First-principles data

Calculations on KNaH2 (I41/amd) with HSE yield a calculated energy band gap of 4.29 eV.
Calculations on KN3 (P4/mmm) with HSE yield a calculated energy band gap of 4.87 eV.
Calculations on KSr3SiCl3 (No. 221) with r2SCAN+rVV10 yield a total magnetic moment per atom of 0.00 μ_B/atom.
Calculations on Cs2LiVO4 (No. 31) with r2SCAN, static, by perturbation theory yield a static powder SHG coefficient of 3.15 pm/V and a maximum static nonlinear optical coefficient d over all directions for parallel polarisations of 4.33 pm/V.